DFT results

Compound & System & Functional & Remark & Result \\
\hline
amorphous In2O3 & reaction In-O + H2 → In-H + H-O of one molecule with one In-O bond, at one 2.11 Å bond picked as typical, with the attacked In bonded to 5 O, and the leaving O to 4 In at angles of 99°, 117° and 126° to the bond & transition-state theory on r²SCAN+rVV10 & not checked against measurements; a learned potential made the glass; other bonds change too; reducing the cations instead may be far more favourable; no tunnelling or back reaction & log10(A/s⁻¹) at 25 °C (ZPE term included in A) 14.8; log10(A/s⁻¹) at 400 °C (ZPE term included in A) 13.9; log10(A/s⁻¹) at 900 °C (ZPE term included in A) 13.7 \\
B/P co-doped amorphous silica (3 B and 2 P per 14 Si, Si₂₈B₆P₄O₇₅ supercell) & reaction P=O + HCl → P(Cl)-OH of one molecule with one P=O bond, at one representative 1.45 Å bond, attacked P with P–O bond lengths of 1.45, 1.57, 1.57 and 1.58 Å, double-bonded O bound to 1 P & transition-state theory on r²SCAN+rVV10 & not checked against measurements; the glass is a bond-switching model; no tunnelling or back reaction & log10(A/s⁻¹) at 25 °C (ZPE term included in A) 10.4; log₁₀ of the elementary-step rate constant in s⁻¹ once the molecule has reached the bond, at 400 °C 0.0; decadic logarithm of the rate in s⁻¹, normalised per bond, with the dissolved molecules in equilibrium with 1 bar of gas at 400 °C -3.0; log10(A/s⁻¹) at 400 °C (ZPE term included in A) 11.2; log₁₀ of the elementary-step rate constant in s⁻¹ once the molecule has reached the bond, at 900 °C 5.1; decadic logarithm of the rate in s⁻¹, normalised per bond, with the dissolved molecules in equilibrium with 1 bar of gas at 900 °C 0.4 \\
non-crystalline SiC hydrogenated to 42 at.% H (cell formula Si₄₀C₄₄H₆₀) & reaction Si-CH3 + HBr → Si-Br + CH4 of one molecule with one Si-CH3 bond, at one 1.89 Å bond picked as typical, with the attacked Si bonded to 3 C and 1 Si, and the leaving C to 3 H and 1 Si at angles of 107°, 107° and 119° to the bond & transition-state theory on r²SCAN+rVV10 & not checked against measurements; the glass is a bond-switching model; the highest of 2 saddles; rough, as the saddle's unstable mode wasn't resolved; no tunnelling or back reaction & log10(A/s⁻¹) at 25 °C (ZPE term included in A) 9.9; log₁₀ of the elementary-step rate constant in s⁻¹ once the molecule has reached the bond, at 400 °C -3.7; decadic logarithm of the rate in s⁻¹, normalised per bond, with the dissolved molecules in equilibrium with 1 bar of gas at 400 °C -6.6; log10(A/s⁻¹) at 400 °C (ZPE term included in A) 10.9; log₁₀ of the elementary-step rate constant in s⁻¹ once the molecule has reached the bond, at 900 °C 2.7; decadic logarithm of the rate in s⁻¹, normalised per bond, with the dissolved molecules in equilibrium with 1 bar of gas at 900 °C -1.6 \\
non-crystalline SiOCN with 11 atom % H (represented by Si₄₀O₄₀N₁₈C₁₀H₁₄) & reaction Si-C + HBr → Si-Br + H-C of one molecule with one Si-C bond, one representative site, d(Si–C) = 1.84 Å, attacked Si bound to 1 O + 3 C, leaving C to 2 H + 2 Si, ∠Si–C–X = 105°, 109°, 114° & transition-state theory on r²SCAN+rVV10 & not checked against measurements; the glass is a bond-switching model; the highest of 2 saddles; a higher saddle may lie on the way; no tunnelling or back reaction & log10(A/s⁻¹) at 25 °C (ZPE term included in A) 10.6; log₁₀ of the elementary-step rate constant in s⁻¹ once the molecule has reached the bond, at 400 °C -11.3; decadic logarithm of the rate in s⁻¹, normalised per bond, with the dissolved molecules in equilibrium with 1 bar of gas at 400 °C -13.9; log10(A/s⁻¹) at 400 °C (ZPE term included in A) 11.3; log₁₀ of the elementary-step rate constant in s⁻¹ once the molecule has reached the bond, at 900 °C -1.5; decadic logarithm of the rate in s⁻¹, normalised per bond, with the dissolved molecules in equilibrium with 1 bar of gas at 900 °C -5.7 \\
vitreous Zr₂Al₂O₇ & reaction Zr-O + NH3 → Zr-NH2 + H-O of one molecule with one Zr-O bond, reaction at one typical 2.17 Å bond, where the attacked Zr has 7 O ligands and the departing O binds 1 Al and 2 Zr at 97° and 107° to that bond & transition-state theory on r²SCAN+rVV10 & not checked against measurements; a learned potential made the glass; other bonds change too; includes the molecule's move from another atom, where it may react more easily; rough, as the saddle's unstable mode wasn't resolved; the attacked bond doesn't fully break; no tunnelling or back reaction & log10(A/s⁻¹) at 25 °C (ZPE term included in A) 14.3; log10(A/s⁻¹) at 400 °C (ZPE term included in A) 13.4; log10(A/s⁻¹) at 900 °C (ZPE term included in A) 13.2 \\
amorphous ZrSiO4 & reaction Si-O + H2 → Si-H + H-O of one molecule with one Si-O bond, at one 1.59 Å bond picked for a low transition state, with the attacked Si bonded to 4 O, and the leaving O to 1 Si and 1 Zr at an angle of 126° to the bond & transition-state theory on r²SCAN+rVV10 & not checked against measurements; a learned potential made the glass; other bonds change too; the highest of 2 saddles; the attacked bond doesn't fully break; no tunnelling or back reaction & log10(A/s⁻¹) at 25 °C (ZPE term included in A) 11.1; log10(A/s⁻¹) at 400 °C (ZPE term included in A) 11.6; log10(A/s⁻¹) at 900 °C (ZPE term included in A) 11.6 \\
vitreous GeO₂ & reaction Ge-O + HCl → Ge-Cl + H-O of one molecule with one Ge-O bond, one bond selected for low E_product, r = 1.74 Å, θ(Ge–O–Ge) = 136°, nearest neighbors of attacked Ge: 4 O, of leaving O: 2 Ge & transition-state theory on r²SCAN+rVV10 & not checked against measurements; a learned potential made the glass; the attacked bond doesn't fully break; no tunnelling or back reaction & log10(A/s⁻¹) at 900 °C (ZPE term included in A) 12.1 \\
vitreous WO₃ & reaction W-O + H2 → W-H + H-O of one molecule with one W-O bond, single typical site: bond length 2.02 Å, W under attack with 5 O neighbors, departing O with 2 W neighbors and a bond angle of 170° & transition-state theory on r²SCAN+rVV10 & not checked against measurements; a learned potential made the glass; its cells are open ones, with large voids; reducing the cations instead may be far more favourable; rough, as the saddle's unstable mode wasn't resolved; the attacked bond doesn't fully break; no tunnelling or back reaction & log10(A/s⁻¹) at 25 °C (ZPE term included in A) 8.7; log10(A/s⁻¹) at 400 °C (ZPE term included in A) 9.1; log10(A/s⁻¹) at 900 °C (ZPE term included in A) 9.0 \\